Calculated properties

Within DFT-PBE, ZrMoCu6 intermetallic in No. 25 is found to have a N(E) within ~0.2 eV of E_F of 0.432 states/eV per atom.
Ca2GeO4 in Pbam was studied in DFT-PBE, where its electron effective mass m* equals 0.39 m_0.
Within DFT-PBEsol, ordered PbGe0.25Sn0.75 in No. 8 is found to have a ⟨d⟩ from the Pb site to its 4 NNs of 2.912 angstrom.
Within PET-OMat-S (machine-learned potential), Pb3Ge3WO12 in No. 146 (biaxially strained by +1% in the (0001) plane) is found to have a cell volume per atom of 18 Å3/atom.
indium copper oxide (InCu3O2) in No. 3 (+1.2% strain applied along the [100] axis) was studied in DFT-PBE, where its cell volume per atom equals 16 Å3/atom.
Within SevenNet-l3i5 (machine-learned potential), RhCo2 intermetallic in No. 164 (biaxially strained by -1% in the (0001) plane) is found to have an energy difference ΔE with respect to the unstrained lattice of 2.366 meV/atom and a mean biaxial stress (tension positive) of -3.404 GPa.
thiospinel CuTi2S4 (biaxially strained by +1% in the (001) plane) was studied in DFT-PBE (remark: doubtful), where its N(E) within ~0.4 eV of E_F equals 0.484 states/eV per atom.
ZnSiN2 in No. 187 was studied in SevenNet-0 (machine-learned potential), where its cell volume per atom equals 10 Å3/atom.
Within AM05, CaIn2Sn intermetallic in No. 123 (using the CaSnPb2 cell parameters) (remark: doubtful) is found to have a ⟨v_F⟩ of 6.949 10⁵ m/s.
ordered Ta0.5Nb0.5C in No. 123 was studied in PET-OMat-S (machine-learned potential), where its single-crystal elastic constant C44 equals 130.4 GPa, its ν (Hill average) equals 0.266, its polycrystalline longitudinal elastic wave velocity v_l equals 6.921 km/s, its transverse sound velocity v_t of the polycrystalline aggregate equals 3.910 km/s and its Debye temperature from elastic constants equals 576.6 K.
CdSnSi2O6 in No. 15 (biaxially strained by +1.2% in the (001) plane) was studied in DFT-r2SCAN, where its electron effective mass m* equals 1.62 m_0.
cobalt boride (Co4B3) in No. 15 was studied in DFT-PBEsol, where its N(E) within ~0.4 eV of E_F equals 0.950 states/eV per atom, its spin polarization near the Fermi level equals -23.62 % and its largest local magnetic moment (spin contribution) equals 0.315 μB.